Simulation summary

Crystal, Space group, System, Method, Remark, Valence band maximum below the vacuum level [eV]
(100)-oriented Sm₂SCl₄ surface, C2/c, "top layer Cl, then Sm, from the bulk band edges", DFT (r2SCAN), 4f levels left out, 7.83
(101̄4)-oriented CaZrO₃ surface, R3̄c, "top layer O, then CaZrO, from the bulk band edges", DFT (r2SCAN), -, 6.44